| crystal | symmetry | method | remark | ω_max(Γ) [cm⁻¹] |
|---|---|---|---|---|
| Pb2CaBa3O8 | P-3m1 | GGA-PBEsol | doubtful: two programs disagree under PBEsol; without LO-TO splitting | 685 |
| V6RuPd | Pm-3 | MACE-MPA-0 (machine-learned potential) | without LO-TO splitting | 214 |
| MoNiAg2Al6 | Amm2 | PET-OMat-S (machine-learned potential) | without LO-TO splitting | 336 |
| Zn3Mg2O5 | Imm2 | MACE-MPA-0 (machine-learned potential) | without LO-TO splitting | 563 |
| RhIr2Te8 | P-1 | PET-OMAD-S (machine-learned potential) | without LO-TO splitting | 205 |
| C6H4F4Br2P2 | P-1 | rVV10 | without LO-TO splitting | 3071 |
| SrRuS3 | Pnma | MACE-MPA-0 (machine-learned potential) | without LO-TO splitting | 334 |
| ZnSnMg2Se4 | C2/m | PET-OMat-S+D3(BJ) (machine-learned potential) | without LO-TO splitting | 254 |